NbNi4In (space group Cmcm) by DFT-r2SCAN → ΔHf -0.20 eV/atom
PdSmSi (space group No. 62) by DFT-r2SCAN → average partial charge on samarium by Bader partitioning 1.57 e, average partial charge on palladium by Bader partitioning -1.06 e, average partial charge on silicon by Bader partitioning -0.52 e
FrCoF6 (space group P-1) by r2SCAN+U → energy separation to the next valence band of the same spin 0.20 eV
RhFeKCl6 (space group No. 149) by r2SCAN+U+rVV10 → net spin moment 0.44 μ_B/atom
TiTaGe2As2 (space group P4mm) by DFT-r2SCAN → zz component of the Ti electric-field-gradient tensor in its principal axis system -1.89 ×10²¹ V/m², asymmetry parameter η of the Ti EFG tensor 0.00, magnitude of the Ti quadrupole coupling constant 11.3 MHz, highest pure quadrupole resonance frequency of titanium 2.42 MHz, zz component of the Ta electric-field-gradient tensor in its principal axis system -13.7 ×10²¹ V/m², asymmetry parameter η of the Ta EFG tensor 0.00
GaAuMn2 (space group No. 123) by DFT-r2SCAN → magnitude of the Mn spin magnetic moment with spin-orbit coupling 3.94 Bohr magnetons
Ca3MnTa3N8 (space group R-3m) by DFT-r2SCAN → average partial charge on calcium by Bader partitioning 1.43 e, average partial charge on manganese by Bader partitioning 1.59 e, average partial charge on tantalum by Bader partitioning 2.53 e, average partial charge on nitrogen by Bader partitioning -1.68 e
Ta2TiTe4 (space group No. 12) by DFT-r2SCAN → magnitude of the Ta quadrupole coupling constant 368 MHz, highest pure quadrupole resonance frequency of tantalum 70.5 MHz
Ni2MgCaGe2 (space group No. 164) by DFT-r2SCAN → zz component of the Ge electric-field-gradient tensor in its principal axis system 3.24 ×10²¹ V/m², asymmetry parameter η of the Ge EFG tensor 0.00, magnitude of the Ge quadrupole coupling constant 15.4 MHz, highest pure quadrupole resonance frequency of germanium 2.56 MHz
Sc10Ge3Te3 (space group No. 189) by DFT-r2SCAN → average partial charge on scandium by Bader partitioning 1.25 e, average partial charge on germanium by Bader partitioning -2.28 e, average partial charge on tellurium by Bader partitioning -1.88 e
Al2CoZr6 (space group No. 189) by DFT-r2SCAN → local magnetic moment on Co 0.11 Bohr magnetons
IrRhMoNb (space group No. 47) by DFT-r2SCAN → average partial charge on niobium by Bader partitioning 1.28 e, average partial charge on molybdenum by Bader partitioning 0.60 e, average partial charge on rhodium by Bader partitioning -0.72 e, average partial charge on iridium by Bader partitioning -1.16 e